First-principles data

With r2SCAN, we obtain for MnPt5Ge in P4/mmm a G of 78 GPa and a Young's modulus E of 209 GPa.
With r2SCAN, we obtain for LiGaCl4 (lithium tetrachlorogallate) in P2_1/c a r2SCAN-calculated ε_inf of 2.66.
With r2SCAN+rVV10, we obtain for Hf5Al3 in P63/mcm a calculated bandgap energy of 0.00 eV.
With r2SCAN+U, we obtain for Sc11W12SbO48 in P2/m an E_form of -2.81 eV atom⁻¹.
Calculations on PrTeCl in P4/nmm with r2SCAN+rVV10 (remark: 4f moments left out) yield a magnetization M of 0.00 μB/atom.
With r2SCAN, we obtain for Au2TeS in Cm (elements: Au and S) an energy cost of the most favourable interchange of one gold atom and one sulfur atom of 1.27 eV.
With r2SCAN, we obtain for CuNbO3 in C2 an E_form of -2.13 eV atom⁻¹.
With the study of a defect (r2SCAN, against HSE06's band edges, with one trapped carrier's self-interaction removed), we obtain for interstitial P (P_{i}) in Mg3BN3 (magnesium boron nitride) in P4/mmm an E_f(defect) at E_F = (E_V + E_C)/2 for the most favorable chemical potentials of 5.04 eV and an interstitial formation energy at mid-gap (elemental reference) of 3.75 eV.
Calculations on Sc4TlAl in P-6m2 with PBEsol yield a G of 42 GPa and a Young's modulus E of 107 GPa.
With the study of a defect (r2SCAN, against HSE06's band edges), we obtain for interstitial H (H_{i}) in wurtzstannite Cu2HgGeS4 an E_f(defect) at E_F = (E_V + E_C)/2 for the most favorable chemical potentials of 1.38 eV.
Calculations on Ba2La2MgTi3O12 in R-3m with r2SCAN yield an E_form of -3.46 eV atom⁻¹.
Calculations on AlAsO3 (aluminum arsenite) in Pnma with HSE06 yield an E_form of -1.91 eV atom⁻¹.